Computed values

Formula & Symmetry & Case & experiment & Functional & Remark & E_vac − E_F [eV] \\
\hline
YPdNiIn & F-43m & (110)-oriented surface, 9.3 Å thick & - & N12 & - & 3.04 \\
CuSn2As3 & Cc & (010) surface, 12.4 Å film & - & DFT (LDA) & - & 4.75 \\
Nb2WMo2S10 & - & 2D form & - & MS-PBEl & - & 5.87 \\
LuPb2 & I4/mmm & (100)-oriented surface, 5.8 Å thick & - & MS0 & - & 3.15 \\
La3FeGa3Ge2 & P-62m & (10-10) surface, 18.5 Å film & - & N12 & - & 2.52 \\
GdMn2Si2 & I4/mmm & (100)-oriented surface, 7.7 Å thick & - & DFT-r2SCAN & doubtful & 4.19 \\
Hf2PtSe4Te2 & - & I(Te) defect (next to 2 Hf and 1 Pt) in a sheet, 1 of 10 replaced & - & r²SCAN+D3(BJ) & doubtful & 5.28 \\
BaCaSi & Pnma & (100)-oriented surface, 8.4 Å thick & - & DFT-r2SCAN & - & 3.56 \\
Sr3Rh4Zn2 & C2/m & (001)-oriented surface, 8.3 Å thick & - & DFT-PBEsol & - & 2.95 \\
Sc2Se & Pnma & (100)-oriented surface, 7.2 Å thick & - & DFT (LDA) & - & 3.64 \\
α-cobalt metal & P6_3/mmc & (0001)-oriented surface, 17.9 Å thick & work function 5.2 eV (single crystal, (0001) face, angle-resolved photoemission) & DFT (LDA) & - & 5.41 \\
HfNb2C3 & P-3m1 & (10-10)-oriented surface, 11.0 Å thick & - & r²SCAN+SOC & - & 4.22 \\
Zr2B & R3m & (11-20) surface, 7.9 Å film & - & DFT-r2SCAN & doubtful: the cells may differ in a second way, such as a distortion that only some of them made, so their differences needn't come from the stated change & 3.17 \\
TiNbMo2 & Fm-3m & (110)-oriented surface, 4.5 Å thick & - & DFT-r2SCAN & - & 4.52 \\
CsKZnSn & Ama2 & (010)-oriented surface, 12.3 Å thick & - & DFT-PBEsol & doubtful & 2.24 \\
Zr3CoGe2 & Pnma & (100) surface, 5.3 Å film & - & DFT-PBEsol & - & 4.07 \\
TiMnRhCo & F-43m & (110)-oriented surface, 8.4 Å thick & - & DFT-r2SCAN & doubtful & 4.47 \\
MnGaB & Cmmm & (110)-oriented surface, 11.1 Å thick & - & optB88-vdW & - & 4.49 \\
NbSeTe & R3m & 2D form, 2-layer stack & - & rVV10 & doubtful & 5.41 \\
TaRh3 & P6_3/mmc & (0001)-oriented surface, 4.4 Å thick & - & optB88-vdW & - & 4.97 \\
Rh2AgSi & P4/mmm & (110) surface, 8.1 Å film & - & DFT-HSE06 & - & 4.83 \\
ScPd & Cmcm & (010) surface, 9.8 Å film & - & HSEsol & - & 3.43 \\
Hf2ZrV2Se10 & C2/m & 2D form, layer count 1 & - & HSE06+D3(BJ) & doubtful: this k-mesh is coarse for a metal & 6.16 \\
Ag6InAl & R-3 & (11-20)-oriented surface, 3.8 Å thick & - & DFT-HSE06 & - & 4.25 \\
Ge2Te3 & - & 2D form & - & BLYP & - & 5.02 \\
La2Ir & P-3m1 & (10-10) surface, 3.6 Å film & - & vdW-DF & - & 2.02 \\
BaBi3 & Pm-3m & (111) surface, 8.8 Å film & - & HISS & - & 3.52 \\
AgCu4Zn5 & P4/mmm & (101)-oriented surface, 11.2 Å thick & - & vdW-DF3-opt1 & - & 4.62 \\
CaPdPtGe2 & I-4m2 & (100) surface, 8.6 Å film & - & DFT-r2SCAN & - & 4.01 \\
NbRuRhAl & P4mm & (110)-oriented surface, 6.3 Å thick & - & DFT-HSE06 & - & 4.56 \\
RuPt2Al4 & R-3m & (10-11)-oriented surface, 10.8 Å thick & - & DFT-r2SCAN & - & 4.43 \\
Hf2TiSe2Te4 & C2/m & 2D form, layer count 1 & - & HSE06+D3(BJ) & - & 4.90 \\